Task: estimate the DFT-LDA result for A15 Nb3Te.
Answer: density of states within about 0.2 eV of the Fermi level 0.552 states/eV per atom

Q: What does r²SCAN give for BaLaSn2O6 (Fm-3m, #225) (fixed BaLaAl2O6 cell) (remark: doubtful: the average over energy may be far from the value at the Fermi level itself, and can even change the other way)?
A: The density of states within about 0.2 eV of the Fermi level is 0.507 states/eV per atom.

Task: estimate the DFT-LDA result for Ba2RuInO6 (Fm-3m, #225) (under biaxial strain of +1% in the (111) plane) (remark: not the ground state).
Answer: magnetic moment 0.30 μB per atom

Task: estimate the PET-OMat-S (machine-learned potential) result for L21 MnFe2Ga (remark: not the ground state).
Answer: lowest optical phonon at the zone centre (negative if imaginary) 208.6 cm⁻¹

Q: What does GGA-PBEsol give for Y2Se3 (C2/m) (+3% biaxial strain in the (001) plane)?
A: The volume is 28.7 Å³ per atom.

Q: What does EAM (force field) give for Ag8Al (I4/mmm, #139) (under biaxial strain of +1.5% in the (110) plane)?
A: The volume is 17.1 Å³ per atom.

Task: estimate the r²SCAN+rVV10 result for Nb2Ru (Fmmm, #69).
Answer: density of states within about 0.4 eV of the Fermi level 0.843 states/eV per atom

Task: estimate the r²SCAN+D3(BJ) result for CaCdAl8O14 (C2, #5) (+1.5% strain applied along the [010] axis).
Answer: mean electronic relative permittivity 2.779 and long-wavelength refractive index (mean over directions) 1.667